{"formula": "ScAuSn₅", "sg": "#123", "xc": "DFT-PBEsol", "remark": "doubtful", "density of states N(E) averaged over approximately E_F ± 0.2 eV [states/eV per atom]": 0.540}
{"formula": "CuSnSb₂", "sg": "#122", "case": "at 1.5 GPa", "xc": "DFT-PBEsol", "density of states N(E) averaged over approximately E_F ± 0.2 eV [states/eV per atom]": 0.494}
{"formula": "TaPt₆Sn", "sg": "#123", "case": "-4.5% biaxial strain in the (001) plane, other dimensions held", "xc": "DFT-PBEsol", "density of states N(E) averaged over approximately E_F ± 0.2 eV [states/eV per atom]": 0.554, "strain energy [meV per atom]": 130.7, "average in-plane normal stress (+ tensile, − compressive) [GPa]": -33.32}
{"formula": "Rh₇Sn₃", "sg": "#12", "case": "+1.5% uniaxial strain along [010]", "xc": "WC", "density of states N(E) averaged over approximately E_F ± 0.2 eV [states/eV per atom]": 0.713}